First-principles data

crystal & case & method & remark & result \\
\hline
the aqueous oxidation of the Si-Si bond of SiH2F-SiH3 (a cluster model of silicon) by H2O2 with HCl & 3 further explicit waters, etchant at 1 mol/L, its parts already together, one-step oxidation & DLPNO-CCSD(T)/CBS//B3LYP-D4 plus ωB97M-V/SMD solvation & this method missed its lab check & Gibbs energy barrier at 25 °C (largest rise from the reactants or any minimum reached first) 94.8 kJ/mol; log10 of the Eyring rate per bond in s⁻¹ (25 °C, 1 mol/L of preassociated etchant) -3.8 \\
acid hydrolysis of the Ga–O bond in the Ga₂O₃ cluster model Ga(OH)F(H₂O)-OGa(OH)₂(H₂O) by aqueous H₃O⁺ & 3 extra explicit H2O, [etchant] = 1 M, hydrolysis pathway & PBE0-D3(BJ)/SMD//B3LYP-D4 & this method missed its lab check; the metal has fewer neighbors than in many solids, so may react far more easily than its film; the metal may hold too few waters; ωB97M-V's barriers on metals are below measured ones; forms with a further bridge, which can be much lower, were left out & Gibbs energy barrier at 25 °C (largest rise from the reactants or any minimum reached first) 46.3 kJ/mol; log10 of the Eyring rate per bond in s⁻¹ (25 °C, 1 mol/L of etchant) 4.7 \\
wet-chemical oxidation by aqueous H₂SO₅ of the Si-Si bond of SiH(OH)-Si on a Si(100)-like edge of a 10-atom Si cage cluster passivated with H & stepwise oxidation by 1 molar preassociated etchant with 3 added explicit waters & PBE0-D3(BJ)/SMD//B3LYP-D4 & this method missed its lab check & Gibbs energy barrier at 25 °C (largest rise from the reactants or any minimum reached first) 91.0 kJ/mol; log10 of the Eyring rate per bond in s⁻¹ (25 °C, 1 mol/L of preassociated etchant) -3.1 \\
the aqueous cleavage of the Si-C bond of Si(OH)3-CH3 (a cluster model of a low-k organosilicate) by water & 2 further explicit waters, in pure water, an alternative to the lowest path found, dissociative path & r2SCAN-D4/SMD//B3LYP-D4 & this method missed its lab check; rough, as a constrained structure stands in for a saddle & Gibbs energy barrier at 25 °C (largest rise from the reactants or any minimum reached first) 191.6 kJ/mol \\
the aqueous cleavage of the Si-O bond of SiF3-OSi(OH)F2 (a cluster model of SiO2) by water (helped by H3PO4) & 3 further explicit waters, etchant at 1 mol/L, a second alternative to the lowest path found, associative path & PBE0-D3(BJ)/SMD//B3LYP-D4 & this method missed its lab check; rough, as a constrained structure stands in for a saddle & Gibbs energy barrier at 25 °C (largest rise from the reactants or any minimum reached first) 44.4 kJ/mol \\
aqueous reaction of H₃PO₄ with HfF₃-NH₂ (a model cluster for the oxidised surface of hafnium nitride) that breaks the Hf–N bond & pathway with the entering group first bound to the metal, at 1 M etchant with 3 more explicit waters & PBE0-D3(BJ)/SMD//B3LYP-D4 & this method missed its lab check; the metal has fewer neighbors than in many solids, so may react far more easily than its film; the metal may hold too few waters; ωB97M-V's barriers on metals are below measured ones & Gibbs energy barrier at 25 °C (largest rise from the reactants or any minimum reached first) 55.5 kJ/mol; log10 of the Eyring rate per bond in s⁻¹ (25 °C, 1 mol/L of etchant) 3.1 \\
splitting of Ge(OH)₃-SiH₃ (model cluster for SiGe) at its Ge–Si bond by the HF₂⁻ anion together with the NH₄⁺ cation in aqueous medium & 3 extra explicit water molecules, etchant 1 M with components pre-complexed, second non-lowest alternative, associative route & ωB97M-V/SMD//B3LYP-D4 & this method missed its lab check; a structure keeps a stray imaginary mode; ωB97M-V's barriers for Ge and SiGe are far above those from measured etch rates & Gibbs energy barrier at 25 °C (largest rise from the reactants or any minimum reached first) 167.0 kJ/mol \\
water-induced Ge–Si bond scission in aqueous GeH₂(SiH₃)-SiH₃ (a molecular model of SiGe) & pure water, 2 explicit water molecules added, direct reaction, no adduct formed & DLPNO-CCSD(T)/CBS//B3LYP-D4 plus ωB97M-V/SMD solvation & this method missed its lab check; ωB97M-V's barriers for Ge and SiGe are far above those from measured etch rates & Gibbs energy barrier at 25 °C (largest rise from the reactants or any minimum reached first) 227.9 kJ/mol; log10 of the Eyring rate per bond in s⁻¹ (25 °C, in pure water) -27.1 \\
aqueous-phase Si–Br bond breaking induced by the HF₂⁻ ion in Si(SiH₃)₃–Br (model cluster for halogen-etched silicon) & no further explicit waters, etchant at 1 mol/L, associative path & ωB97M-V/C-PCM//B3LYP-D4 & this method missed its lab check; rough, as its top isn't a saddle; with so few waters the barrier may be far off & Gibbs energy barrier at 25 °C (largest rise from the reactants or any minimum reached first) 23.1 kJ/mol; log10 of the Eyring rate per bond in s⁻¹ (25 °C, 1 mol/L of etchant) 8.7 \\
aqueous cleavage of the Si-N bond of Si(SiH3)(NH2)2-NHSiH3 (a cluster model of silicon-rich nitride) by HF with H3O⁺ & 3 extra explicit water molecules, etchant 1 M with components pre-complexed, second non-lowest alternative, associative route & ωB97M-V/SMD//B3LYP-D4 & this method missed its lab check; rough, as a constrained structure stands in for a saddle; ωB97M-V's Si-N barriers are far below those from measured etch rates & Gibbs energy barrier at 25 °C (largest rise from the reactants or any minimum reached first) 41.3 kJ/mol \\
the aqueous cleavage of the Si-O bond of Si(NH2)2(OH)-OSiH3 (a cluster model of silicon oxynitride) by H2PO4⁻ & 3 further explicit waters, etchant at 1 mol/L, associative path & r2SCAN-D4/SMD//B3LYP-D4 & this method missed its lab check; probably overstates the barrier, as another protonated group would leave first & Gibbs energy barrier at 25 °C (largest rise from the reactants or any minimum reached first, even off the path) 60.9 kJ/mol; log10 of the Eyring rate per bond in s⁻¹ (25 °C, 1 mol/L of etchant) 2.1 \\
aqueous SiH₂(GeH₃)-GeH₃ + F⁻ reaction (Si–Ge cleavage, SiGe cluster model) & 1 explicit waters beyond the reactants, c(etchant) = 1 mol/L, associative & LC-ωPBE-D3(BJ)/SMD//B3LYP-D4 & this method missed its lab check; with so few waters the barrier may be far off; ωB97M-V's barriers for Ge and SiGe are far above those from measured etch rates & Gibbs energy barrier at 25 °C (largest rise from the reactants or any minimum reached first) 59.3 kJ/mol; log10 of the Eyring rate per bond in s⁻¹ (25 °C, 1 mol/L of etchant) 2.4 \\